r²SCAN on HSE06 geometries run on alpha-quartz SiO2 in P3221, no. 154, point defect Ga_Si, charge 0, spin 1/2, about C1 symmetry, nucleus: O with 2 Si at 1.59 to 1.63 Å, 2.54 Å from the atom with the most spin (remark: HSE06, which gave the structure, may spread the hole too far) finished: quadrupolar coupling constant χ of oxygen-17 = -4.79 MHz, spin-up minus spin-down electron count in the atom's Voronoi cell = 0.089 electrons
r²SCAN on HSE06 geometries run on monoclinic HfO2, point defect Li_Hf, charge -2, spin 1/2, about C1 symmetry, nucleus: O with 3 Hf at 2.03 to 2.16 Å, 2.8 Å from the atom with the most spin (remark: this charge is never the stable one) finished: quadrupolar coupling constant χ of oxygen-17 = -1.05 MHz, spin-up minus spin-down electron count in the atom's Voronoi cell = 0.048 electrons
r²SCAN on HSE06 geometries run on InGaZnO4 in P2/m, no. 10, (Hf_In + O_i) complex, Ga and Zn ordered in rows, charge +2, spin 1/2, on the In site with 6 O at a mean 2.19 Å, about Cs symmetry, nucleus: O with 1 Zn at 2.03 Å, 1 Hf at 2.17 Å and 2 In at 2.17 to 2.19 Å, 2.67 Å from the atom with the most spin, mean of 2 alike (remark: the sign means little, as η is near 1) finished: quadrupolar coupling constant χ of oxygen-17 = 0.51 MHz
r²SCAN on HSE06 geometries run on theta-Al2O3 in C2/m, no. 12, point defect N_O, charge +2, spin 1/2, on the O site with 3 Al at a mean 1.83 Å, about C1 symmetry, nucleus: O with 3 Al at 1.73 to 1.87 Å, 2.7 Å from the atom with the most spin finished: quadrupolar coupling constant χ of oxygen-17 = 3.56 MHz, spin-up minus spin-down electron count in the atom's Voronoi cell = 0.025 electrons